Calculated properties

LuCu2InO4 (space group R-3m); DFT-r2SCAN; density 7.09 g/cm³; energy above competing phases 31 meV/atom; cohesive energy 5.18 eV/atom
Ag2U2O7 (space group Imma); DFT-r2SCAN; density 7.81 g/cm³; energy above competing phases 14 meV/atom; cohesive energy 5.70 eV/atom